DFT results

HISS + transition-state theory with r2SCAN prefactors run on an O vacancy in amorphous In-Ga-Zn oxide (In:Ga:Zn = 5:1:6), 162-atom sample no. 2 (remark: a learned potential made the glass; not checked against measurements; corrected for the glass's own relaxation) finished: log10 of the defect's diffusivity in cm²/s (charge +2, at 100 °C) = -22.6, log10 of the defect's diffusivity in cm²/s (charge +2, at 200 °C) = -17.8, log10 of the defect's diffusivity in cm²/s (charge +2, at 300 °C) = -14.8, log10 of the defect's diffusivity in cm²/s (charge +2, at 400 °C) = -12.6
rev-vdW-DF2//r2SCAN+rVV10 run on benzaldehyde adsorbed on hydroxylated monoclinic HfO2(-111), with 2.3 terminal OH and 2.3 bridging OH per nm², coverage 0.76 per nm², intact (remark: not checked against measurements) finished: adsorption energy (negative if bound) = -1.20 eV